formula  symmetry  system  method  result
chalcopyrite CdSiAs2  -  Pd substitutional on Cd, 1 of 10 replaced  MS0  theoretical gap between filled and empty levels 0.554 eV
Co4Ni5Cu  Cm, #8  -  DFT-r2SCAN  density of states within about 0.4 eV of the Fermi level 0.940 states/eV per atom; spin polarisation near the Fermi level -69.01 %; largest spin moment on one atom 1.986 μB
Pt3Al  Pm-3m, #221  (311) surface, film thickness 5.8 Å  DFT-PBEsol  density of states within about 0.2 eV of the Fermi level 0.667 states/eV per atom
GdCuGe  P63/mmc  -  DFT-PBEsol  net magnetic moment 2.3 μB per atom